DFT results

S diffusion along the coherent interface of Ir(111) with Ru(0001), 1:1 surface cells in registry, relative rotation 0°, ruthenium strained by 0.5% and 0.5% by RPBE (remark: the same calculation in r2SCAN missed its lab check; an idealized interface) -> migration energy of the S–vacancy pair on Ir sites along [-101] 1.75 eV, migration energy of the S–vacancy pair on Ir sites along [1-21] 1.75 eV, S interstitial/interstitialcy migration energy, [-101] direction 0.93 eV, S interstitial/interstitialcy migration energy, [1-21] direction 0.93 eV